Computed values

According to r²SCAN+rVV10, AlN (wurtzite), Lu content 8.33% of cation sites ((0001) film at 0% biaxial strain, one quasi-random Al44Lu4N48 cell) has an Al effective coordination number of 4.0, an average first-shell bond length of Al of 1.897 Å, a Lu effective coordination number of 4.0, an average first-shell bond length of Lu of 2.137 Å, a N effective coordination number of 3.9 and an average first-shell bond length of N of 1.905 Å. According to r²SCAN+rVV10, B3-type Al0.83Sc0.17N with Gd at 2.08% cation-site occupancy (stress-free, one quasi-random Al39Sc8GdN48 cell) has an Al effective coordination number of 4.0, an average first-shell bond length of Al of 1.904 Å, a Sc effective coordination number of 4.0, an average first-shell bond length of Sc of 2.063 Å, a Gd effective coordination number of 4.0 and an average first-shell bond length of Gd of 2.207 Å. According to r²SCAN+rVV10, Pca2₁ ZrO2 with 6.25% Al on cation sites, compensated by vacancies on 1.56% of O sites (clamped to the polar phase's (111) plane at -1% biaxial strain, in its own lowest orientation, one quasi-random Zr30Al2O63 cell) (remark: the best-oriented polar phase is strongly distorted) has an Al effective coordination number of 4.9, an average first-shell bond length of Al of 1.879 Å, a Zr effective coordination number of 6.5, an average first-shell bond length of Zr of 2.132 Å, an O effective coordination number of 3.2 and an average first-shell bond length of O of 2.111 Å. At the r²SCAN+rVV10 level, wurtzite AlN with Er on 25% of the cation sites (stress-free, one quasi-random Al36Er12N48 cell) shows an Al effective coordination number of 4.0, an average first-shell bond length of Al of 1.912 Å, an Er effective coordination number of 4.0, an average first-shell bond length of Er of 2.204 Å, a N effective coordination number of 3.6 and an average first-shell bond length of N of 1.942 Å. At the r²SCAN+rVV10 level, Al0.75Sc0.25N (wurtzite), Ga content 8.33% of cation sites (stress-free, one quasi-random Al32Sc12Ga4N48 cell) shows an Al effective coordination number of 4.0, an average first-shell bond length of Al of 1.901 Å, a Ga effective coordination number of 4.0, an average first-shell bond length of Ga of 1.956 Å, a Sc effective coordination number of 4.0 and an average first-shell bond length of Sc of 2.073 Å. According to r²SCAN+rVV10, wurtzite Al0.75Sc0.25N with Zr on 12.5% of the cation sites and compensating vacancies on 4.17% of the cation sites (stress-free, one quasi-random Al28Sc12Zr6N48 cell) has an Al effective coordination number of 4.0, an average first-shell bond length of Al of 1.906 Å, a Zr effective coordination number of 4.4, an average first-shell bond length of Zr of 2.104 Å, a Sc effective coordination number of 4.1 and an average first-shell bond length of Sc of 2.096 Å. At the r²SCAN+rVV10 level, wurtzite AlN with 16.7% Mg and 16.7% Hf on the cation sublattice ((0001) film at 0% biaxial strain, one quasi-random Al32Mg8Hf8N48 cell) shows an Al effective coordination number of 3.9, an average first-shell bond length of Al of 1.902 Å, a Mg effective coordination number of 3.9, an average first-shell bond length of Mg of 2.060 Å, a Hf effective coordination number of 4.0 and an average first-shell bond length of Hf of 2.042 Å. At the r²SCAN+rVV10 level, AlN (wurtzite), In content 16.7% of cation sites ((0001) film at +1% biaxial strain, one quasi-random Al40In8N48 cell) shows an Al effective coordination number of 4.0, an average first-shell bond length of Al of 1.909 Å, an In effective coordination number of 4.0, an average first-shell bond length of In of 2.125 Å, a N effective coordination number of 3.8 and an average first-shell bond length of N of 1.927 Å. According to r²SCAN+rVV10, B3-type Al0.67Sc0.33N with In at 4.17% cation-site occupancy (stress-free, one quasi-random Al30Sc16In2N48 cell) has an Al effective coordination number of 4.0, an average first-shell bond length of Al of 1.912 Å, a Sc effective coordination number of 4.0, an average first-shell bond length of Sc of 2.075 Å, an In effective coordination number of 4.0 and an average first-shell bond length of In of 2.131 Å. According to r²SCAN+rVV10, Y-substituted wurtzite AlN (16.7% of all cation sites) with substitution limited to every second c-plane cation layer (stress-free, Al40Y8N48 cell) has an Al effective coordination number of 4.0, an average first-shell bond length of Al of 1.911 Å, an Y effective coordination number of 4.0, an average first-shell bond length of Y of 2.183 Å, a N effective coordination number of 3.7 and an average first-shell bond length of N of 1.927 Å. At the r²SCAN+rVV10 level, zinc blende AlN with Lu on 16.7% of the cation sites (stress-free, one quasi-random Al40Lu8N48 cell) shows an Al effective coordination number of 4.0, an average first-shell bond length of Al of 1.906 Å, a Lu effective coordination number of 4.0, an average first-shell bond length of Lu of 2.143 Å, a N effective coordination number of 3.8 and an average first-shell bond length of N of 1.925 Å. At the r²SCAN+rVV10 level, wurtzite AlN with Mg on 25% of the cation sites and Si on 25% of the cation sites (stress-free, one quasi-random Al24Mg12Si12N48 cell) shows an Al effective coordination number of 3.9, an average first-shell bond length of Al of 1.885 Å, a Mg effective coordination number of 3.9, an average first-shell bond length of Mg of 2.035 Å, a Si effective coordination number of 3.7 and an average first-shell bond length of Si of 1.758 Å. At the r²SCAN+rVV10 level, NaCl-type AlN with 33.3% Ca and 16.7% V substitution on the cation sublattice (stress-free, one quasi-random Al24Ca16V8N48 cell) shows an Al effective coordination number of 4.5, an average first-shell bond length of Al of 1.991 Å, a V effective coordination number of 3.5, an average first-shell bond length of V of 1.843 Å, a Ca effective coordination number of 5.5 and an average first-shell bond length of Ca of 2.375 Å. At the r²SCAN+rVV10 level, AlN (wurtzite), B content 8.33% of cation sites (stress-free, one quasi-random Al44B4N48 cell) shows an Al effective coordination number of 4.0, an average first-shell bond length of Al of 1.883 Å, a B effective coordination number of 4.0, an average first-shell bond length of B of 1.660 Å, a N effective coordination number of 3.8 and an average first-shell bond length of N of 1.851 Å. According to r²SCAN+rVV10, wurtzite AlN with 16.7% Ga and 16.7% La on the cation sublattice (stress-free, one quasi-random Al32Ga8La8N48 cell) has an Al effective coordination number of 3.9, an average first-shell bond length of Al of 1.914 Å, a Ga effective coordination number of 3.9, an average first-shell bond length of Ga of 1.971 Å, a La effective coordination number of 4.1 and an average first-shell bond length of La of 2.346 Å. At the r²SCAN+rVV10 level, Al0.75Sc0.25N (wurtzite), Y content 16.7% of cation sites ((0001) film at -1% biaxial strain, one quasi-random Al28Sc12Y8N48 cell) shows an Al effective coordination number of 3.9, an average first-shell bond length of Al of 1.910 Å, an Y effective coordination number of 4.0, an average first-shell bond length of Y of 2.209 Å, a Sc effective coordination number of 4.0 and an average first-shell bond length of Sc of 2.088 Å. According to r²SCAN+rVV10, rock-salt AlN doped with 25 at.% Y (cation basis) (stress-free, one quasi-random Al36Y12N48 cell) has an Al effective coordination number of 5.1, an average first-shell bond length of Al of 2.034 Å, an Y effective coordination number of 5.7, an average first-shell bond length of Y of 2.303 Å, a N effective coordination number of 4.8 and an average first-shell bond length of N of 2.072 Å. At the r²SCAN+rVV10 level, AlN (wurtzite), Sc content 50% of cation sites ((0001) film at -2% biaxial strain, one quasi-random Al24Sc24N48 cell) shows an Al effective coordination number of 4.0, an average first-shell bond length of Al of 1.905 Å, a Sc effective coordination number of 4.0, an average first-shell bond length of Sc of 2.076 Å, a N effective coordination number of 3.8 and an average first-shell bond length of N of 1.971 Å. According to r²SCAN+rVV10, antipolar orthorhombic (Pbca) Hf0.5Zr0.5O2 with Al on 6.25% of the cation sites and compensating vacancies on 1.56% of the O sites (clamped to the polar phase's (111) plane at +3% biaxial strain, in its own lowest orientation, one quasi-random Hf15Zr15Al2O63 cell) has an Al effective coordination number of 4.7, an average first-shell bond length of Al of 1.902 Å, a Hf effective coordination number of 6.7, an average first-shell bond length of Hf of 2.147 Å, a Zr effective coordination number of 6.5 and an average first-shell bond length of Zr of 2.156 Å. According to r²SCAN+rVV10, wurtzite AlN with Gd on 8.33% of the cation sites ((0001) film at -1% biaxial strain, one quasi-random Al44Gd4N48 cell) has an Al effective coordination number of 4.0, an average first-shell bond length of Al of 1.891 Å, a Gd effective coordination number of 4.0, an average first-shell bond length of Gd of 2.207 Å, a N effective coordination number of 3.8 and an average first-shell bond length of N of 1.898 Å. According to r²SCAN+rVV10, antipolar orthorhombic Hf0.5Zr0.5O2 (Pbca) with 3.12 cat.% La, 3.12 cat.% Al and charge-compensating oxygen vacancies (1.56% of O sites) (stress-free, one quasi-random Hf15Zr15LaAlO63 cell) has an Al effective coordination number of 5.6, an average first-shell bond length of Al of 1.964 Å, an O effective coordination number of 3.4 and an average first-shell bond length of O of 2.131 Å. At the r²SCAN+rVV10 level, Si-doped wurtzite Al0.75Sc0.25N with Si on 18.8% of cation sites and charge-compensating vacancies on 6.25% of cation sites (stress-free, one quasi-random Al24Sc12Si9N48 cell) shows an Al effective coordination number of 3.9, an average first-shell bond length of Al of 1.896 Å, a Si effective coordination number of 3.8, an average first-shell bond length of Si of 1.759 Å, a Sc effective coordination number of 4.1 and an average first-shell bond length of Sc of 2.088 Å. According to r²SCAN+rVV10, Al/Sc co-doped o-HfO2 (nonpolar Pbcn, 3.12 cation% Al, 3.12 cation% Sc, 1.56% of O sites vacant for charge compensation) (stress-free, one quasi-random Hf30AlScO63 cell) has an Al effective coordination number of 4.8, an average first-shell bond length of Al of 1.870 Å, a Hf effective coordination number of 5.8, an average first-shell bond length of Hf of 2.077 Å, a Sc effective coordination number of 5.9 and an average first-shell bond length of Sc of 2.103 Å. At the r²SCAN+rVV10 level, B-substituted Al0.75Sc0.25N in the layered hexagonal phase, kept flat, with B at 8.33% cation-site occupancy (stress-free, one quasi-random Al32Sc12B4N48 cell) shows an Al effective coordination number of 4.2, an average first-shell bond length of Al of 1.941 Å, a B effective coordination number of 3.0, an average first-shell bond length of B of 1.525 Å, a Sc effective coordination number of 4.7 and an average first-shell bond length of Sc of 2.103 Å. At the r²SCAN+rVV10 level, rock salt AlN with Ca on 16.7% of the cation sites and Zr on 16.7% of the cation sites (stress-free, one quasi-random Al32Ca8Zr8N48 cell) shows an Al effective coordination number of 4.9, an average first-shell bond length of Al of 2.020 Å, a Zr effective coordination number of 5.7, an average first-shell bond length of Zr of 2.192 Å, a Ca effective coordination number of 5.7 and an average first-shell bond length of Ca of 2.331 Å. At the r²SCAN+rVV10 level, wurtzite AlN with 6.25% Zn and 2.08% Mo on the cation sublattice (stress-free, one quasi-random Al44Zn3MoN48 cell) shows an Al effective coordination number of 4.0, an average first-shell bond length of Al of 1.888 Å, a Zn effective coordination number of 3.9, an average first-shell bond length of Zn of 2.013 Å, a Mo effective coordination number of 4.0 and an average first-shell bond length of Mo of 1.868 Å. At the r²SCAN+rVV10 level, wurtzite AlN with 25% Ca and 25% Zr on the cation sublattice (stress-free, one quasi-random Al24Ca12Zr12N48 cell) shows an Al effective coordination number of 3.9, an average first-shell bond length of Al of 1.916 Å, a Ca effective coordination number of 4.1, an average first-shell bond length of Ca of 2.321 Å, a Zr effective coordination number of 3.8 and an average first-shell bond length of Zr of 2.074 Å. According to r²SCAN+rVV10, wurtzite AlN with 25% Mg and 12.5% Ta on the cation sublattice ((0001) film at -2% biaxial strain, one quasi-random Al30Mg12Ta6N48 cell) has an Al effective coordination number of 3.9, an average first-shell bond length of Al of 1.882 Å, a Ta effective coordination number of 3.9, an average first-shell bond length of Ta of 1.937 Å, a Mg effective coordination number of 3.9 and an average first-shell bond length of Mg of 2.024 Å. At the r²SCAN+rVV10 level, AlN (wurtzite), Yb content 8.33% of cation sites (stress-free, one quasi-random Al44Yb4N48 cell) shows an Al effective coordination number of 4.0, an average first-shell bond length of Al of 1.898 Å, an Yb effective coordination number of 4.0, an average first-shell bond length of Yb of 2.154 Å, a N effective coordination number of 3.9 and an average first-shell bond length of N of 1.906 Å. At the r²SCAN+rVV10 level, planar-constrained hexagonal h-Al0.67Sc0.33N doped with Si on 18.8% of cation sites and charge-balanced by 6.25% cation vacancies (stress-free, one quasi-random Al20Sc16Si9N48 cell) shows an Al effective coordination number of 4.3, an average first-shell bond length of Al of 1.952 Å, a Sc effective coordination number of 4.6, an average first-shell bond length of Sc of 2.095 Å, a Si effective coordination number of 3.8 and an average first-shell bond length of Si of 1.800 Å. At the r²SCAN+rVV10 level, zb-AlN:Mg,Ta with Mg on 25% and Ta on 12.5% of cation sites (stress-free, one quasi-random Al30Mg12Ta6N48 cell) shows an Al effective coordination number of 3.8, an average first-shell bond length of Al of 1.895 Å, a Ta effective coordination number of 3.9, an average first-shell bond length of Ta of 1.939 Å, a Mg effective coordination number of 3.9 and an average first-shell bond length of Mg of 2.063 Å. According to r²SCAN+rVV10, cubic rocksalt (B1) Al0.75Sc0.25N doped with germanium on 12.5% of the cation sites, charge-balanced by vacancies on 4.17% of the cation sites (stress-free, one quasi-random Al28Sc12Ge6N48 cell) has an Al effective coordination number of 5.8, an average first-shell bond length of Al of 2.052 Å, a Sc effective coordination number of 5.8, an average first-shell bond length of Sc of 2.158 Å, a Ge effective coordination number of 5.3 and an average first-shell bond length of Ge of 2.008 Å.